We ran r²SCAN on HSE06 geometries on a fluorine–magnesium defect pair (F$_{\mathrm{N}}$–Mg$_{\mathrm{Ga}}$) in gallium nitride GaN (charge 0, spin 1/2, about C1 symmetry, nucleus: N with 4 Ga at 1.94 to 1.95 Å, 1.95 Å from the atom with the most spin) (remark: this charge is never the stable one; in a test radical the isotropic part was over 25% off the all-electron value) and found that its isotropic ¹⁴N hyperfine coupling a is 29.0 MHz and its axial ¹⁴N hyperfine coupling b (A∥ = a + 2b) is 3.02 MHz.

We ran DD-PBE0 on HSE06 geometries on boron on the nitrogen site (B$_{\mathrm{N}}$) in c-BN (charge 0, spin 1, about Cs symmetry, nucleus: N with 4 B at 1.55 to 1.58 Å, 2.6 Å from the atom with the most spin, mean of 2 alike) (remark: the ground state is unsure) and found that its isotropic ¹⁴N hyperfine coupling a is 3.90 MHz, its axial ¹⁴N hyperfine coupling b (A∥ = a + 2b) is 1.49 MHz, its quadrupole coupling eQVzz/h of ¹⁴N is -0.25 MHz and its net spin on the atom (in its Voronoi cell) is 0.045 electrons.

We ran HSE06 hybrid DFT on a hafnium–hafnium defect pair (Hf$_{\mathrm{Al}}$–Hf$_{\mathrm{Al}}$) in aluminum nitride AlN (charge +1, spin 1/2, about Cs symmetry, nucleus: N with 3 Al at 1.88 to 1.89 Å and 1 Hf at 2.08 Å, 2.08 Å from the atom with the most spin, mean of 2 alike) and found that its isotropic ¹⁴N hyperfine coupling a is 7.68 MHz, its axial ¹⁴N hyperfine coupling b (A∥ = a + 2b) is 1.46 MHz, its quadrupole coupling eQVzz/h of ¹⁴N is -0.94 MHz, its field-gradient asymmetry η is 0.04, its net spin on the atom (in its Voronoi cell) is 0.030 electrons and its net s spin on the atom (in its PAW sphere) is 0.003 electrons.